Co2NiAl (space group P4/mmm), -2% uniaxial strain along [110]; PET-OMat-S (machine-learned potential); E_strained − E_unstrained: 3.041 meV atom⁻¹; uniaxial normal stress (compression negative): -4.773 GPa
TaSnSe₂ (space group P6̄m2), uniaxially strained by -2.25% along [11̄00]; r²SCAN (remark: without LO-TO splitting); top zone-centre optical mode: 282 cm^-1
TaZrVN₃ (space group P3), same cell size and shape as TaNbVN₃; MS2; density of states N(E) averaged over approximately E_F ± 0.4 eV: 0.324 states/eV per atom
Pd₄AuIn (space group C2/m), pressurized to 3 GPa; r²SCAN+SOC; density of states N(E) averaged over approximately E_F ± 0.2 eV: 0.410 states/eV per atom
Zn3InO4 (space group I-42m); r²SCAN; basal-plane ρ_e-ph at 300 K: 38.81 μΩ cm; c-axis electron-phonon resistivity at 300 K: 46.21 μΩ cm; EPC constant λ: 0.430; electron mean free path at 300 K: 7.278 nm
InAl₂ (space group I4/mmm); rMS-RPBEl (remark: doubtful: it includes the strain energy of another functional's geometry); formation enthalpy: 0.11 eV atom⁻¹
BaMgC₂O₆ (space group R3̄); HSE06+BSE; binding energy of the lowest Q = 0 exciton: 2.652 eV; index of refraction at 589 nm (excitons included): 1.695 [measured: BaMgC2O6 (norsethite, R32): refractive index = 1.515 (single crystal, at 589 nm, along c, natural)]
CrGaNb₂O₈ (space group C2/m); SevenNet-0 (machine-learned potential); Debye temperature Θ_D from the average sound velocity: 388.7 K